| Compound | Symmetry | Case | Method | Remark | Result |
|---|---|---|---|---|---|
| CoSi₂ | Fm3̄m, #225 | freestanding 1.74 nm (111) film, 17 atomic planes thick, silicon outermost on each side, initially 1.53 Å from the silicon plane beneath, conduction along [101̄] at 300 K, decomposed by atomic-sphere weights | r2SCAN | - | layer-resolved ballistic conductance fraction (layer 7 from the top, Si plane) 2.0 %; layer-resolved ballistic conductance fraction (layer 8 from the top, Si plane) 1.9 %; layer-resolved ballistic conductance fraction (layer 9 from the top, Co plane) 15.6 % |
| clean (111) surface of aluminum | - | - | RPBE on r2SCAN+rVV10 geometries | - | work function Φ 3.97 eV |
| cubic Y2O3 | Ia-3 | interstitial Mg | DD-RSH-CAM | a lower state may be missing; this method missed its lab check on levels | emission bandwidth at 300 K for hole capture by a center of charge +1 0.68 eV |
| amorphous oxide with a metal composition of In:Ga:Zn = 1:3:2 | - | O atom (bonded to 1 In and 2 Ga; 2.59 Å from the defect) at interstitial H (charge -1; as a hydroxyl; nearest metals Ga at 2.4 Å, Ga at 2.5 Å, Ga at 2.5 Å, Ga at 2.7 Å and In at 3.3 Å) | LAK on r2SCAN geometries | such values missed their lab check; a learned potential made the glass; it may ionize in a larger cell; metals trap two of the electrons, and in HSE06 such forms are almost never as stable as charge +1 | C_Q(¹⁷O) 5.04 MHz |
| a-SiO₂ (4.1 OH/nm²) | - | HfCl4 adsorbed on a full inhibitor layer of butanoic acid (bound by nPrCOOH + OH* → C4H7O2* + H2O; 3.4 per nm²), 1.45 nm² surface unit cell | transition-state theory on rev-vdW-DF2//r2SCAN+rVV10 | not checked against measurements; one patch of a glass that a learned potential made; the slab has a lower form; with estimated vibrations | Arrhenius E_des for intact molecular desorption at 250 °C 1.37 eV; lg(k_des/s⁻¹), molecular desorption, T = 150 °C 1.6; lg(k_des/s⁻¹), molecular desorption, T = 250 °C 4.8; lg(k_des/s⁻¹), molecular desorption, T = 350 °C 6.9 |
| reaction WSF(g) → WF(g) + S(g) | - | - | r2SCAN-D4//ωB97X-D3(BJ) | not checked against measurements | dissociation energy at 0 K 5.78 eV |
| the gas-phase ion-pair formation e⁻ + GeMe(vinyl) → GeMe⁺ + C2H3⁻ + e⁻ | - | - | r2SCAN-D4//ωB97X-D3(BJ) | not checked against measurements | reaction threshold energy from thermochemistry at 0 K 9.65 eV |
| In₂O₃(111) (bixbyite, hydroxylated, bridging OH: 3.4 nm⁻²) | - | surface In atom (bonded to 5 O; 1.5 Å below the adsorbate-free surface's top heavy atom) beside the adsorbed product of the step O-H* + Hf(NMe2)4 → O-Hf(NMe2)3* + HNMe2, 0.56 nm⁻² coverage | PBEsol ΔSCF on r2SCAN+rVV10 geometries | its lab check passed, but had no case like this; its calibration, in a metal, may not carry over; the product may have lower forms; less sure, as electrons probably drifted into a level that the hole pulls down | In 3d5/2 core ionization energy (relative to the vacuum level of the surface with no adsorbate, calibrated using one experimental peak) 448.66 eV |
| amorphous In-Ga-Zn oxide (In:Ga:Zn = 1:2:1) | - | O atom (bonded to 2 In, 1 Ga and 1 Zn; 4.00 Å from the defect) at an O vacancy holding one H (charge +1; as H on metal; the missing O was bonded to 2 In and 1 Ga; nearest metals In at 2.0 Å, In at 2.1 Å, Ga at 3.0 Å, In at 3.3 Å and Zn at 3.3 Å) | HSE06 on r2SCAN geometries | such values missed their lab check; a learned potential made the glass | C_Q(¹⁷O) -3.42 MHz |
| the (123) twin boundary in C54 TiSi2 | - | with a the shortest axis and c the longest | r2SCAN | not checked against measurements; a lower structure may exist | grain boundary formation energy 1.538 J/m2; ΔV/A 0.35 Å |
| monoclinic β polymorph of Ga₂O₃ (C2/m) with O-site Cl doping (site fraction 2.78%, dopant density 1.6×10²¹/cm³) | - | periodic supercell, dopant charge state q = 0, site next to 3 Ga (1 on tetrahedral sites), undoped r2SCAN cell parameters, site point group m, SOC not included | HSE06 on r2SCAN geometries | not checked against measurements | Fermi level position above the CBM 1.427 eV |
| baddeleyite-type (P21/c) Hf₀.₅Zr₀.₅O₂ with Y substituting 6.25% of the cations, dopant-compensating vacancies on 1.56% of the O sites and additional uncompensated vacancies on 1.56% of the O sites | - | σ = 0, single SQS configuration, Hf₁₅Zr₁₅Y₂O₆₂ | HSE06 | not checked against measurements; only r2SCAN+rVV10 found the lowest electronic state | mean static dielectric constant at fixed strain 18.6; ⟨ε_∞⟩ 4.56; smallest principal component of the clamped static dielectric tensor 17.0; middle eigenvalue of the static dielectric tensor at fixed strain 18.7; ε_max^S (static, largest principal value) 20.1 |
| gaseous VH3 | - | name: vanadium trihydride | PBE0-D3(BJ)//ωB97X-D3(BJ) | not checked against measurements | VIE 9.48 eV; IE_ad (rearranged cation structure) 6.85 eV; EA (vertical) 1.13 eV; adiabatic electron affinity 1.50 eV; anion vertical electron detachment energy (VEDE) 1.72 eV |
| a free-standing (011) film of 8 cation layers cut from polar orthorhombic (Pca21) ZrO2 | - | polar axis c, with 3 HF taken up on each face per 38 Å² cell | r2SCAN+rVV10 | not checked against measurements | effective coordination number (ECN) in cation layer 1, counting from the positively polarised face 6.2; effective coordination number (ECN) in cation layer 2, counting from the positively polarised face 6.8; effective coordination number (ECN) in cation layer 3, counting from the positively polarised face 6.5; effective coordination number (ECN) in cation layer 4, counting from the positively polarised face 6.5; effective coordination number (ECN) in cation layer 5, counting from the positively polarised face 6.4; effective coordination number (ECN) in cation layer 6, counting from the positively polarised face 6.5 |
| gas-phase dissociative ionization e⁻ + TeMe(NHMe) → Te(NHMe)⁺ + CH3 + 2 e⁻ | - | - | CCSD(T)//ωB97X-D3(BJ) | not checked against measurements; a ground state's spin is unsure | reaction threshold energy from thermochemistry at 0 K 9.81 eV |
| gaseous [Y(nPr)3]2 | - | - | PBE0-D3(BJ) | - | shortest Y-C distance, centre to ligand 2.339 Å; d_max(Y-C), center to ligand 2.532 Å; intrinsic atomic orbital partial charge on the central yttrium 1.16 e; Bader partial charge on the Y centre 1.97 e; central atom–central atom distance 3.365 Å |
| PdSi | Pnma | Si on Pd's site paired with interstitial Pd, lowest such form found | RPBE + dilute-defect thermodynamics | not checked against measurements | Arrhenius formation energy at 300 °C at exact stoichiometry 2.21 eV; apparent defect formation energy at 300 °C, 0.2 at.% excess Pd 2.95 eV; apparent defect formation energy at 300 °C, 0.2 at.% excess Si 1.58 eV |
| amorphous InGaZnO4 of low density (4.75 g/cm³) | - | O atom (neighbours Ga at 1.77 Å (which has 4 O), Zn at 2.03 Å (4 O), In at 2.14 Å (5 O)), defect-free, quenched sample 3 | HSE06 ΔSCF on r2SCAN geometries | not checked against measurements; a learned potential made the glass | O 1s binding energy relative to the average for oxygen in the defect-free film -0.08 eV |
| c-BN | - | O substitutional on N (ON), charge 0, spin 1/2, about Td symmetry, nucleus: N with 4 B at 1.56 Å, 2.92 Å from the atom with the most spin, mean of 24 alike | r2SCAN on HSE06 geometries | this charge is never the stable one; may not be the lowest state of this charge; not fully relaxed; the cell is far too small for this state | ¹⁴N nuclear quadrupole coupling constant 0.05 MHz; N↑ − N↓ in the atom's Voronoi cell 0.002 electrons |
| Ir on Ta's site in amorphous TaC | - | mean over sites | RPBE on r2SCAN geometries | not checked against measurements; a learned potential made the glass; some hops don't start from their lowest state; sites were chosen for an easy hop of the host's atom | migration barrier into a neighboring Ta vacancy 0.65 eV |
| TiCr₂ | Fd3̄m, #227 | after r2SCAN structural relaxation | HSE06 | - | ρλ at constant λ 13.6 ×10⁻¹⁶ Ω m² |
| unmodified (001) face of monoclinic-phase HfO₂ | - | etch step *HfF + HF(g) → *HfF-F + H (on 1 O) (HF splitting its H-F bond; once the site has reacted with 1 HF), surface unit cell of 1.06 nm² | r2SCAN+rVV10 | not checked against measurements; no saddle was found; the barrier from the intact adsorbed state is unknown; the surface is metastable, as it has a lower form | forward activation energy, relative to the initial state (IS) 0.00 eV |
| slab model of the monoclinic Hf₀.₅Zr₀.₅O₂ (010) surface (P21/c, free-standing, 5 cation layers) | - | alternating Hf/Zr atomic layers, clean surfaces | r2SCAN+rVV10 | not checked against measurements; it may have no barrier to the lower form; only metastable | ECoN in cation layer 1 (numbered from the side with the higher vacuum level) 5.3; ECoN in cation layer 2 (numbered from the side with the higher vacuum level) 6.5; ECoN in cation layer 3 (numbered from the side with the higher vacuum level) 6.6; ECoN in cation layer 4 (numbered from the side with the higher vacuum level) 6.7; ECoN in cation layer 5 (numbered from the side with the higher vacuum level) 5.1 |
| Al_Hf–V_O pair at the 180° domain wall lying in the (110) plane of the polar o-phase (Pca2₁) of Hf₀.₅Zr₀.₅O₂ | - | with the tetragonal pattern reversed and the polar layers in register, cations ordered in planes that alternate along c, charge +1, defect at (0, 0, 0) and (0.25, -0.25, 0.25) of the non-polar parent's cell, 3-fold O site, one defect per 74 Å² of wall, wall moving with oxygen crossing the cation plane | r2SCAN on r2SCAN+rVV10 geometries | not checked against measurements; depends on the cell's width | domain-wall propagation barrier in the absence of the defect, at equal wall area 0.262 eV |
| the aqueous oxidation of the Si-Ge bond of SiH2(GeH3)-GeH3 (a cluster model of SiGe) by peracetic acid with HF | - | 3 further explicit waters, etchant at 1 mol/L, its parts already together, one-step oxidation | ωB97M-V/SMD//B3LYP-D4 | this method missed its lab check; ωB97M-V's barriers for Ge and SiGe are far above those from measured etch rates | ΔG‡ at 25 °C (maximum rise in G from the reactants or any prior minimum) 118.7 kJ mol⁻¹; common logarithm of the transition-state theory (TST) rate per bond per second with 1 molar pre-associated etchant at 25 °C -8.0 |
| YF₃(010) facet | - | reaction Y* + 3 F* + 3 SiH4(g) → Y vacancy + YH3(g) + 3 SiH3F(g) at a top Y atom (originally bonded to 8 F), surface unit cell of 1.66 nm² | ωB97M-V//r2SCAN+rVV10 | r2SCAN+rVV10 missed its lab check on which materials etch | total reaction energy per atom removed 10.46 eV |
| H-covered Si(001)-2×1 | - | band of the Si-H stretch of SiH bonded to Ge and two Si (one mode per cell) at the reacting site after the step H* + H* → H2(g) (with one atom from each of two neighbouring top atoms that aren't dimerised (SiH-H and GeH-H); each site atom also has an outer H), 2.4 nm² cell | rev-vdW-DF2 | not checked against measurements; the product may have lower forms | IR band intensity per simulation cell (electric field along the surface normal) 18 km/mol |
| surface-bound SiFI₃ on silicon-terminated Mo₃Si(110) | - | - | optB88-vdW//rev-vdW-DF2 | the same calculation in rev-vdW-DF2 missed its lab check on binding energies; some starts fell apart, so it may be short-lived | ΔG of adsorption at 200 °C and a pressure of 10 Pa, harmonic adsorbate model -0.99 eV; ΔG of adsorption at 300 °C and a pressure of 10 Pa, harmonic adsorbate model -0.72 eV; ΔG of adsorption at 400 °C and a pressure of 10 Pa, harmonic adsorbate model -0.45 eV |
| amorphous WO3 with 4.1 OH per nm² (a model of tungsten's native oxide), carrying the product of O-H* + Ru(EtCp)2 → O-Ru(EtCp)* + EtCpH | - | H2 adsorbed, 1.46 nm² surface unit cell | HSE06-D3(BJ)//r2SCAN+rVV10 | not checked against measurements; one patch of a glass that a learned potential made | non-dissociative adsorption energy (negative if bound) -0.46 eV |
| monoclinic β polymorph of Ga₂O₃ (C2/m) with O-site Br doping (site fraction 2.78%, dopant density 1.6×10²¹/cm³) | - | periodic array of neutral dopants, site beside 3 Ga (1 of them tetrahedral), at the undoped r2SCAN lattice, no spin-orbit coupling | LAK on r2SCAN geometries | not checked against measurements; forms that distort the whole host were lower | doping-induced shift of the lowest sublevel of the split valence band edge -0.275 eV; spectral weight of the lowest VBM-derived level 12 %; doping-induced shift of the second-lowest VBM-derived level -0.017 eV; SW of the 2nd-lowest VBM sublevel 8 %; shift on doping of the third-lowest level into which the valence band edge splits 0.098 eV; spectral weight of the third-lowest level into which the valence band edge splits 69 % |
| the gas-phase ligand exchange MoO2I2 + SiH2Cl2 → MoH(O)2I + SiHCl2I | - | - | ωB97M-V//ωB97X-D3(BJ) | - | Eckart-barrier tunneling enhancement factor at the highest saddle point at 100 °C 1; Eckart-barrier tunneling enhancement factor at the highest saddle point at 200 °C 1; Eckart-barrier tunneling enhancement factor at the highest saddle point at 300 °C 1; Eckart-barrier tunneling enhancement factor at the highest saddle point at 400 °C 1 |
| a-Si₃N₄ with 4.3 NH₂/nm² and 4.3 NH/nm² | - | reaction RuCpEt(CO)2 → RuC9H10O2* (in which the surface's Si-N bond parts; RuCpEt(CO)2 = dicarbonyl(cyclopentadienyl)(ethyl)ruthenium), 1.16 nm² surface unit cell | rev-vdW-DF2//r2SCAN+rVV10 | r2SCAN+rVV10 missed its lab check on barriers; its edge-sharing tetrahedra may be unusually reactive; one patch of a glass that a learned potential made; the slab has a lower form | reaction barrier from the adsorbed state 1.09 eV; energy of the transition state with respect to the separated reactants 0.39 eV |